[HSE06 hybrid DFT] Al1 Ni1 Pd1 Si1 Sr1 (#28), cell parameters taken from SrNiPdGaSi: theoretical band gap = 0.0 eV
[DFT-LDA] W5Mo7 (P2/m): theoretical band gap = 0.0 eV
[r2SCAN meta-GGA] Zr27O49 (P3m1), +0.8% biaxial strain in the (11-20) plane (remark: doubtful: the gap is so narrow that the bands may be crossed or inverted): theoretical band gap = 0.1 eV
[PBEsol0] RbOsF6 (rubidium osmium fluoride) (#166): theoretical band gap = 4.2 eV